Calculated properties

| Formula | Symmetry | Functional | Density [g/cm^3] | ΔE vs. competing phases [meV/atom] | Energy of cohesion [eV/atom] | D(E_F) [per eV per atom] |
|---|---|---|---|---|---|---|
| Y2PtAs2 | P63/mmc | DFT-r2SCAN | 7.83 | 13 | 5.47 | 0.20 |